crystal; system; functional; remark; bond length O-Si [Å]; bond length O-Si (to the adsorbate) [Å]
SiO2 (amorphous, 4.1 surface OH per nm²); "surface O atom (bonded to Si, and to Si of the adsorbate; 0.4 Å below the adsorbate-free surface's top heavy atom) beside the adsorbed product of the step O-SiH(NMe2)2* + H2O → O-SiH(NMe2)(OH)* + HNMe2 (earlier: SiH(NMe2)3 binds at O-H and loses NMe2 as HNMe2), adsorbed at an areal density of 0.69/nm²"; r²SCAN+rVV10; "one small patch, and a learned potential made the glass; the surface is metastable, as it has a lower form; the product may have lower forms"; 1.61; 1.64